Simulation summary

Nb5Rh4Au (P4/mmm) was studied in r2SCAN, where its optical reflectivity R at 450 nm equals 57 %, its optical reflectivity R at 550 nm equals 63 %, its optical reflectivity R at 633 nm equals 62 % and its optical reflectivity R at 650 nm equals 62 %.
thallium protactinium chloride (TlPaCl6) (No. 148) was studied in r²SCAN+rVV10, where its magnitude of CQ(Cl) equals 8.21 MHz and its frequency of the uppermost Cl NQR line equals 4.23 MHz.
Within r2SCAN, cerium americium oxide (Ce2AmO6) (No. 164) is found to have a magnetic polarization J of 0.49 T and a spin polarization P at the Fermi energy of 100 %.
C4H6N6O (No. 9) was studied in r²SCAN+rVV10, where its EFG tensor eigenvalue Vzz for O equals -12.7 ×10²¹ V/m², its EFG asymmetry parameter η at the O site equals 0.87, its magnitude of CQ(O) equals 7.87 MHz and its frequency of the uppermost O NQR line equals 2.13 MHz.
ScPdAuSn (F-43m) was studied in r2SCAN, where its L* equals 78, its CIE 1976 a* coordinate equals 2, its b* value equals 21 and its CIELAB chroma C* equals 21.
sodium aluminum chromium oxide (Na4AlCr3O8) (No. 166) was studied in r²SCAN+U, where its conduction-band effective mass parallel to the ab plane equals 1.4 m_e and its electron mass parallel to the c-axis equals 3.8 m_e.
Sc5Zn4In (P4/mmm) was studied in r2SCAN, where its volume equals 19 Å^3/atom.
Within r²SCAN+U+rVV10, NH4Fe3(SO4)2(OH)6 (C2) is found to have a formation energy relative to the convex hull of 2 meV per atom and a mass per unit volume of 2.99 g/cm3. In the lab, NH4Fe3(SO4)2(OH)6 (ammoniojarosite, R-3m) shows a density of 2.94 g/cm³.